B4Fe2Mo(001) slab (Immm, no. 71), 6.3 Å film / GGA-PBEsol / surface energy 2.77 J/m2